First-principles data

r2SCAN + Boltzmann transport with a constant mean free path run on Au2Be (space group I4/mmm, no. 139), r2SCAN-relaxed structure (remark: this method missed its lab check; the mean Hall coefficient's sign depends on the scattering that is assumed; the bands' parts of the mean Hall coefficient nearly cancel, so unequal scattering could change even its sign) finished: ordinary Hall coefficient R_0 at 295 K in a weak field parallel to a (negative for electron-like carriers) = -0.441 ×10⁻¹⁰ m³/C, normal Hall coefficient at 295 K in a weak magnetic field parallel to c (negative for n-type conduction) = 0.309 ×10⁻¹⁰ m³/C, ordinary R_H at 295 K (low-field limit, directional average, negative if electron-like) = -0.191 ×10⁻¹⁰ m³/C